Calculated properties

Calculations on AgBiO2 in R-3m with PET-MAD-S 1.6 (machine-learned potential) yield an elastic constant C<sub>44</sub> of 5.76 GPa and a VRH Poisson's ratio of 0.413.
With PBEsol, we obtain for an isolated sheet of hafnium sulfide (HfS<sub>2</sub>) (uniaxial strain ε<sub>yy</sub> = +3%, y in-plane and ⊥ shortest lattice vector) an IP of 6.30 eV.
With r2SCAN, we obtain for the Fe-Co-Pt-Ni compound FeCoPtNi in Pmmm, no. 47 (under 6 GPa) a density of states within about 0.2 eV of the Fermi energy of 0.577 states/eV per atom, a spin polarization near E<sub>F</sub> of -45.62 % and a largest local spin magnetic moment μ<sub>spin</sub> of 3.321 μB.
With PBE, we obtain for magnesium zinc oxide (MgZnO<sub>2</sub>) in P4/mmm, no. 123 (uniaxially strained by +2% along [100], zero transverse strain) an elastic strain energy of 4.278 meV atom⁻¹ and a longitudinal stress in uniaxial tension (+) or compression (−) of 5.381 GPa.
Calculations on Sn<sub>2</sub>Si<sub>6</sub>C<sub>7</sub>Ge in P3m1, no. 156 (biaxially strained by +2.4% in the (0001) plane, cell otherwise fixed) with GFN1-xTB (tight binding) yield a density of states within about 0.4 eV of the Fermi energy of 0.034 states/eV per atom, an elastic strain energy of 17.44 meV atom⁻¹ and a half-trace of the in-plane stress tensor (compression negative) of 8.572 GPa.
As measured, unstrained HfO2 (phase not stated) has a smallest direct gap of 5.9 eV. With mBJ, we obtain for hafnium oxide (HfO<sub>2</sub>) in P4<sub>2</sub>/nmc, no. 137 (biaxially strained by -3% in the (001) plane, cell otherwise fixed) a theoretical min. direct gap of 6.585 eV.
Calculations on strontium hafnium lead oxide (Sr<sub>2</sub>HfPbO<sub>6</sub>) in Pmm2, no. 25 with PBEsol yield a theoretical bandgap of 0.92 eV.
Calculations on Sc<sub>2</sub>MnS<sub>4</sub>Cl<sub>2</sub> in I4/mmm, no. 139 (sheared by +0.75% between the [110] and [001] axes) with LDA (remark: doubtful: the average over energy may be far from the value at the Fermi level itself, and can even change the other way) yield a spin polarization near E<sub>F</sub> of 86.22 %.
With mBJ, we obtain for nickel zirconium oxide (NiZrO<sub>3</sub>) in R3c, no. 161 a magnetic moment of 0.00 Bohr magnetons per atom.
With PBE+D3(BJ), we obtain for copper magnesium oxide (Cu<sub>6</sub>MgO<sub>4</sub>) in P6<sub>3</sub>mc, no. 186 (remark: doubtful) a density of states within about 0.4 eV of the Fermi energy of 0.221 states/eV per atom.
With r2SCAN, we obtain for zinc-blende AlAs in F-43m (-4.5% biaxial strain in the (001) plane, other dimensions held) an elastic strain energy of 55.41 meV atom⁻¹ and a half-trace of the in-plane stress tensor (compression negative) of -9.423 GPa.
Experiment gives unstrained Na3Sb (Na3As type, P63/mmc) a = 5.355, c = 9.496 Å. Experiment gives unstrained Na3Sb (hexagonal, P63/mmc) a density of 2.67 g/cm³ (calculated from crystal structure). Calculations on hexagonal Na<sub>3</sub>Sb in P6<sub>3</sub>/mmc, no. 194 (+1% [1-100] uniaxial strain) with PBEsol yield an a of 5.339 Å, a c of 9.428 Å, a density ρ of 2.740 g/cc, an average nearest-neighbor distance ⟨d<sub>NN</sub>⟩ of 3.101 Å, a shortest Sb nearest-neighbour distance of 3.067 Å and a longest Sb bond length in the first coordination shell of 3.488 Å.
Calculations on SnGe<sub>3</sub>S<sub>2</sub>Se<sub>2</sub> in Imm2, no. 44 with HSE06@PBE yield a theoretical min. direct gap of 0.687 eV.
Calculations on strontium lead yttrium oxide (SrPbY<sub>4</sub>O<sub>8</sub>) in Amm2, no. 38 with PBE yield a volume of 15.4 Å^3/atom.
Calculations on Cd2ZnF6 in Immm (at 6 GPa) with HSE06@PBE yield a theoretical min. direct gap of 5.431 eV.
Calculations on tin zirconium titanium oxide (Sn<sub>2</sub>ZrTiO<sub>6</sub>) in Amm2, no. 38 with PW91 (remark: doubtful: it includes the strain energy of another functional's geometry) yield a formation energy per atom of -2.39 eV per atom.